Calculated properties

According to rev-vdW-DF2, the band of the antisymmetric C-H stretch of CH3 bonded to N (the lower in wavenumber of 2 such; 5 modes per cell) at the reacting site after the step O-H* + HfCp(NMe2)3 → O-Hf(C5H5)(NMe2)2* + HNMe2 on (101)-oriented alpha-cristobalite SiO2 with 4.9 Q3 Si-OH surface sites per nm² (1.6 nm² surface cell) (remark: such values missed their lab check in r2SCAN+rVV10; the product may have lower forms) has a harmonic freq. (intensity-weighted avg.) of 2922 1/cm. At the optB88-vdW//rev-vdW-DF2 level, OH(ads) on Rh(111) (supercell area of 1.01 nm²) shows an average formation energy per adsorbate at a coverage of 1.0 nm⁻², relative to gas-phase H2O and H2 of -0.04 eV, an average formation energy per adsorbate at a coverage of 4.0 nm⁻², relative to gas-phase H2O and H2 of -0.11 eV, an average formation energy per adsorbate at a coverage of 7.9 nm⁻², relative to gas-phase H2O and H2 of -0.13 eV, an average formation energy per adsorbate at a coverage of 11.9 nm⁻², relative to gas-phase H2O and H2 of -0.01 eV, an average formation energy per adsorbate at a coverage of 13.9 nm⁻², relative to gas-phase H2O and H2 of 0.09 eV and an average formation energy per adsorbate at a coverage of 15.9 nm⁻², relative to gas-phase H2O and H2 of 0.14 eV. According to HSE06, Au_ad on the S-terminated surface of free-standing monolayer MoSSe (Janus 2H) (remark: not checked against measurements) has a binding energy of the free neutral atom to the sheet (positive if bound) of 0.48 eV. At the PBEsol level, Cl_i in orthorhombic titanium disilicide (TiSi2) (Fddd) (a < b < c) (remark: not checked against measurements; a host atom left its site as it relaxed) shows a formation energy above that of the most favorable Cl site, at the Ti-rich extreme where the formation energy of a native defect falls to zero of 4.10 eV, a formation energy above that of the most favorable Cl site, at the Si-rich extreme where the formation energy of a native defect falls to zero of 2.45 eV and a defect formation energy relative to the lowest-energy Cl site, with chemical potentials halfway between their extremes of 3.22 eV. According to r2SCAN, an In atom (neighbours O at 2.11, 2.12, 2.15, 2.20 and 2.58 Å; nearest metal Ga at 2.93 Å; 2.09 Å from the defect) at an O vacancy holding one H (charge 0; as H on metal; the missing O was bonded to 1 In and 2 Ga; nearest metals Ga at 1.9 Å, In at 2.1 Å, Ga at 2.1 Å, Ga at 3.1 Å and Ga at 3.6 Å) in amorphous oxide of In and Ga in the atomic ratio 1:5 (remark: not checked against measurements; a learned potential made the glass; this method's Ga and In couplings were 30 to 70% too small in two measured radicals; the isotropic part lacks core polarization; this form is never the stable one in HSE06) has a ¹¹⁵In isotropic hyperfine coupling constant of 1642 MHz, a smallest-magnitude eigenvalue of the In-115 hyperfine matrix of 1590 MHz, a ¹¹⁵In A-tensor principal value (middle by absolute value) of 1597 MHz and a ¹¹⁵In hyperfine coupling tensor principal component (largest in magnitude) of 1737 MHz. At the r2SCAN level, Al substituting for Cu at the coincidence interface of Al-terminated θ-CuAl2(001) with O-terminated α-quartz SiO2(0001) (substituting on the most compressed Cu site, one antisite atom per 1.08 nm², matched at 3:5 surface cells, rotated by 15°, SiO2 strained by 3.5% and -0.4%) (remark: not checked against measurements; an idealized interface, with no sites tried inside the SiO2; the partner has distorted) shows a bulk-to-segregation-site energy difference for the solute, substitutional in bulk CuAl2 as reference (negative = exothermic segregation) of 0.73 eV. At the CCSD(T)//ωB97X-D3(BJ) level, the gas-phase DEA reaction e⁻ + GaBr → Ga + Br⁻ (remark: not checked against measurements) shows a thermochemical onset at 0 K of 0.85 eV. At the PBEsol level, Si_As in ZB indium monoarsenide (charge state -1) shows a shortest Si–In distance around Si (×4) of 2.57 Å. According to scalar-relativistic ωB97M-V, an isolated system of one neutral cobalt atom and one neutral selenium atom (lowest state found, referenced to the free atoms) (remark: not checked against measurements) has a two-body interaction energy at 2 Å separation of -2.510 eV. At the detailed balance with unit sticking on rev-vdW-DF2 level, SiH3CH3 adsorbed on the Si-terminated (112) surface of tetragonal WSi2 (remark: this method missed its lab check on binding energies) shows a common logarithm of the desorption rate coefficient k_des in s⁻¹ at 200 °C of 11.8, a common logarithm of the desorption rate coefficient k_des in s⁻¹ at 300 °C of 12.2 and a common logarithm of the desorption rate coefficient k_des in s⁻¹ at 400 °C of 12.4. At the ωB97X-D3(BJ) level, the transition state (TS) of CH3CH2OH(g) + Si(O)(OSiH3)3(g) → CH2CH2OH(g) + Si(OH)(OSiH3)3(g) (doublet path; second reactant: a molecular model of a non-bridging oxygen, which is an Si-O radical; surface modeled: silica) shows a breaking carbon–hydrogen bond distance of 1.18 Å, a Mayer bond order for the C-H bond being cleaved of 0.77, an O-H distance (forming bond) of 1.41 Å and a Mayer bond order between the bond-forming O and H atoms of 0.24. At the DD-PBE0 on HSE06 geometries level, the (C_i + Sb_Si) complex in diamond cubic elemental silicon (Fd-3m) (charge 0, spin 1/2, about Cs symmetry, nucleus: Si with 1 C at 1.80 Å and 3 Si at 2.33 to 2.41 Å, 3.08 Å from the atom with the most spin) (remark: the isotropic part lacks core polarization) shows an isotropic hyperfine interaction with the ²⁹Si nucleus of -57.2 MHz and a ²⁹Si anisotropic hyperfine parameter b (with A∥ = a + 2b) of -1.41 MHz. According to optB88-vdW//rev-vdW-DF2, the reaction Si(CH3)3(N(C(CH3)(NCH3))(CH3))* → Me-amd* + Si(CH3)3* on Ru(0001) (Me-amd: N,N'-dimethylacetamidinate) (remark: not checked against measurements) has a reaction energy E_rxn, non-interacting separate adsorbates of -0.72 eV. According to ωB97X-D3(BJ), gaseous VI4⁺ (singlet, cation of: vanadium tetraiodide) has a V(center)–I(ligand) distance of 2.380 Å and an angle subtended at V by two I atoms of 109 deg. At the PBE0-D3(BJ)//ωB97X-D3(BJ) level, the reactant complex of the gas-phase ligand exchange Ir(acac)(CO)2 + Al(CH3)2Cl → IrCl(CO)2 + Al(acac)(CH3)2 (singlet; acac: acetylacetonate) (remark: not checked against measurements) shows a ΔH(298 K) relative to separated reactants of -58.2 kJ mol⁻¹. According to r²SCAN+rVV10, benzene adsorbed on TiN(111), with a full layer of O in the places of the next N, and H on one O in three (coverage 1.08 per nm², intact) (remark: an idealized termination) has a nearest nonbonded approach of adsorbate C to surface H of 2.41 Å. According to ωB97M-V/SMD//B3LYP-D4, the second transition state in the aqueous cleavage of the Si-N bond of Si(OH)3-NHSiH3 (a cluster model of silicon nitride) by water (helped by acetic acid) (3 further explicit waters, etchant at 1 mol/L, associative path; at this point: H transfer) has a Wiberg bond order (WBO) of the silicon–nitrogen bond to the leaving group of 0.40, an IAO charge on the central Si atom of 1.85 e and an IAO charge on the leaving N of -0.94 e. At the r²SCAN+rVV10 level, wurtzite AlN co-doped with Zn (8.33% of cation sites) and Ti (8.33% of cation sites) ((0001) film, ε_xx = ε_yy = -2%, single SQS cell (Al40Zn4Ti4N48)) (remark: not checked against measurements) shows a static dielectric constant in the c-plane, strain-clamped of 8.46 and a c-axis static dielectric constant, strain-clamped of 10.71. At the PBEsol on rescaled r²SCAN geometries level, a freestanding [100]-oriented nanowire, 1.47 nm in diameter, of cubic ruthenium monoaluminide (RuAl) (Pm-3m) (wire stoichiometry Al19Ru19, 38 atoms in the 1D unit cell, temperature 300 K, axial current flow) (remark: not checked against measurements; functionals differ widely on its moments; the k-mesh may miscount a channel) shows a ballistic conductance of 22.2 G₀, a specific ballistic conductance G_b/A of 1.02 ×10¹⁵ S/m², a ratio of ballistic conductance per cross-sectional area to that of the bulk of 0.799 and a conductivity normalised by its bulk value at the same constant τ of 0.469. At the r²SCAN+rVV10 level, a free-standing (211) film of 4 cation layers cut from antipolar orthorhombic (Pbca) Hf0.5Zr0.5O2 (indexed on a 10.0 × 5.2 × 5.1 Å cell, Hf and Zr in alternate planes, bare) (remark: not checked against measurements) shows an effective coordination number in cation layer 1, counted from the surface with the higher vacuum level of 5.7, an effective coordination number in cation layer 2, counted from the surface with the higher vacuum level of 6.8, an effective coordination number in cation layer 3, counted from the surface with the higher vacuum level of 6.8 and an effective coordination number in cation layer 4, counted from the surface with the higher vacuum level of 5.7. At the RPBE level, a single Ir adatom at a B step (with a triangular microfacet) of Ir(111) (remark: the same calculation in r2SCAN+rVV10 missed its lab check on barriers) shows a hop barrier on the terrace at the top of the step of 0.373 eV, a hop barrier for an adatom attached at the step's foot, moving along the step of 0.879 eV, an energy barrier for an adatom at the upper step edge to hop down to the lower terrace of 0.377 eV, a step-edge (Ehrlich–Schwoebel) barrier for interlayer hopping, descent saddle minus terrace saddle of -0.274 eV, a step-descent barrier by exchange, from the upper step edge of 0.632 eV and an ES barrier for descent by exchange, E_saddle(step) − E_saddle(terrace) of -0.019 eV. At the HSE06 ΔSCF level, a Si atom (bonded to 4 Si at 2.33 to 2.38 Å; 2.9 Å into the Si from the interface) in a stack of SiO2 on Si(110) (remark: atoms' shifts narrowly missed their lab check; one small model of the interface; the frozen core made Si's shifts 12% too large in test molecules) shows a Si 2p XPS peak shift towards higher binding energy from the average position inside the elemental silicon of -0.01 eV. At the harmonic transition-state theory on r²SCAN+rVV10//rev-vdW-DF2 level, the elementary step *Al(CH3CH(CH2)CH3)(Me-amd) → *Al(Me-amd) + *CH3CH(CH2)CH3 over Al/Ni-terminated NiAl(110) (Me-amd: N,N'-dimethylacetamidinate) (remark: the same calculation in rev-vdW-DF2 missed its lab check on barriers) shows a log10 k_fwd (s⁻¹) at 200 °C of 5.5, a log10 k_fwd (s⁻¹) at 300 °C of 6.9, a log10 k_fwd (s⁻¹) at 400 °C of 7.9 and a lg(k_rev/s⁻¹) at 300 °C, site-normalised, unit coverages of 10.0. According to ωB97X-D3(BJ), the gas-phase reaction Al(CH3)3 + Si(NH2)(OSiH3)3 → Al(NHSi(OSiH3)3)(CH3)2 + CH4 (second reactant: a molecular model of an amino group on oxide; surface modeled: silicon oxynitride) has an activation entropy at 298 K and 1 bar relative to the separated reactants on the singlet surface of -211.5 J/(mol K) and a zero-point vibrational energy contribution to the enthalpy of activation from separated reactants along the singlet path of 0.4 kJ mol⁻¹.